Calculated properties

N on O's site near the interface of amorphous HfO2 on amorphous InGa3Zn2O8, 1.9 Å into the amorphous HfO2 from interface 1, at a site bonded to 3 Hf + 1 Zn by hybrid DFT (HSE06) (remark: one site in one model; one charge is only metastable; includes a wider rearrangement of the stack; this method missed its lab check; includes rebonding) => vertical charge transition level above the VBM of amorphous InGa3Zn2O8 (charge 0 → +1) 0.51 eV, reorganization energy in the final charge state, q = 0 → +1 2.70 eV, mass-weighted distortion ΔQ (+1/0) 21.0 amu^½ Å